* Si vacancy with 4 N in place of 4 C beside it near the interface of nitrided SiO2 on the polar faces of 4H-SiC, 3.2 Å into the 4H-SiC from interface 1, the Si face, (0001), of 4H-SiC against nitrided SiO2: HSE06 (remark: one site in one model; this method missed its lab check) ε(+2/0) − E_VBM, 4H-SiC 0.66 eV